Task: estimate the RPBE+D3+SOC result for rock-salt MgSe in Fm-3m.
Answer: computed direct gap E_g,dir 2.523 eV
Experimentally, MgSe (zinc blende, F-43m) has a band gap of 4.05 eV (300 K).

Task: estimate the PET-OMAD-S (machine-learned potential) result for cubic Ge1 Hf3 in Pm-3n, cubic (remark: without LO-TO splitting).
Answer: ω_max(Γ) 201 cm-1